| Crystal | Symmetry | System | Functional | Remark | Result |
|---|---|---|---|---|---|
| tetragonal InNb<sub>2</sub>Hf<sub>2</sub> | I4/mmm | - | r2SCAN+SOC | - | E<sub>form</sub> -0.2 eV atom⁻¹ |
| orthorhombic CuNiZr<sub>4</sub> | Cmmm | - | r2SCAN+rVV10 | - | average volume per atom 19 A^3/atom |
| orthorhombic BiAgSr | Cmc2<sub>1</sub> | - | HSE03+SOC | - | calculated bandgap energy 0.0 eV |
| tetragonal CuAu<sub>2</sub>SbS<sub>4</sub> | I-42m | - | r²SCAN | - | D<sub>calc</sub> 6.654 g/cm^3; average distance from each atom to its closest neighbor 2.363 Å; a-axis length 5.495 Å; lattice constant c 11.69 Å; average Au-site bond length (4 nearest neighbors) 2.488 Å |
| monoclinic MgSbO<sub>2</sub>F | P2<sub>1</sub>/m | ε = +2% along [001], all other strain components zero | vdW-DF | - | calculated bandgap energy 3.4 eV |
| Mo4Sn3PbO16 | R3 | - | DD-RSH-CAM | - | calculated bandgap energy 5.4 eV |
| triclinic ZnCdMgSe<sub>3</sub> | P1 | - | r²SCAN | - | mean nearest-neighbour (NN) distance of cadmium for a coordination number of 4 2.651 Å |
| monoclinic HgAg<sub>2</sub>SiSTe<sub>3</sub> | Cm | - | r²SCAN | - | m<sub>h</sub>* (harmonic average over directions) 0.234 m_0 |
| trigonal Zr<sub>2</sub>HfSe<sub>3</sub>Te<sub>3</sub> | P31m | - | rVV10 | - | calculated bandgap energy 0.0 eV |
| Sr2ThLi2Se5 | C2/m | - | PBEsol | - | m<sub>h</sub>* (harmonic average over directions) 0.539 m_0; G<sub>Hill</sub> 23.84 GPa; Hill-averaged Young's modulus 60.57 GPa; isotropic Poisson ratio (VRH) 0.270; v<sub>L</sub> (polycrystal) 3.767 km/s |
| pyrite-type SiN<sub>2</sub> | - | +2% strain applied along the [111] axis | GFN1-xTB (tight binding) | - | strain energy E<sub>s</sub> 5.880 meV atom⁻¹; σ<sub>uniaxial</sub> (tensile > 0) 12.14 GPa |
| cubic InRh<sub>2</sub>Ti | Fm-3m | lattice parameters set to MgRh<sub>2</sub>In values | r²SCAN | without LO-TO splitting | ω<sub>max</sub>(Γ) 204 cm-1 |
| 1T-titanium(IV) selenide | - | +1.2% strain applied along the [11-20] axis | LDA | - | density of electronic states g(E) within roughly 0.2 eV on either side of the Fermi level 0.334 states/eV per atom; avg. Fermi velocity v<sub>F</sub> 4.360 10⁵ m/s; strain energy E<sub>s</sub> 0.712 meV atom⁻¹; σ<sub>uniaxial</sub> (tensile > 0) 1.342 GPa |
| orthorhombic LiSbS<sub>2</sub> | Pnma | - | HSE06+D3(BJ) | - | E<sub>form</sub> -0.9 eV atom⁻¹ |
| tetragonal Sc<sub>2</sub>SeI<sub>4</sub> | I4/mmm | - | HSE06 | - | calculated bandgap energy 0.0 eV |
| orthorhombic Ga<sub>2</sub>AlInSb<sub>4</sub> | Amm2 | - | PET-OMAD-S (machine-learned potential) | without LO-TO splitting | ω<sub>max</sub>(Γ) 309 cm-1 |